RaPdH3 [I4/mmm] by r2SCAN => calculated band gap 0.2 eV
HgPb₂P₂ [P3̄m1, #164] by r2SCAN+rVV10 => volume 31 Å³/atom
WMn₂B₄ [Immm, #71] by r2SCAN => net magnetic moment 0.6 μB/atom
CdGa2Te2Cl4 [P2/m] by r2SCAN+rVV10 => calculated band gap 2.5 eV
La₃Al [Pm3̄m, #221] by PBEsol => phonon-limited resistivity at 300 K 90 μΩ cm
Ti2O3 [P-4m2], wavelength: 633, thickness: 10 by PBEsol, for the best-conducting or the mean polarisation => energy of the lowest plasmon for the best-conducting or the mean polarisation 0.63 eV, photon energy at which transitions between bands give an ε2 of 1 for the best-conducting or the mean polarisation 0.72 eV
GeClF [P2₁, #4] by HSE06 => calculated band gap 4.7 eV
CsYSe₂ [R3̄m, #166] by HSE06 => calculated band gap 2.6 eV
NaAlH4 [Cmc21] by r2SCAN => calculated band gap 2.5 eV
SrSnSiS₄ [Ama2, #40] by DD-RSH-CAM with spin-orbit coupling => calculated band gap 2.7 eV
GaTeCl [Pmn2₁, #31] by r2SCAN+D4 with independent particles and HSE06's gap => Abbe number 10.7
Zn2SeCl2 [C2] by G0W0 with spin-orbit coupling => calculated band gap 4.4 eV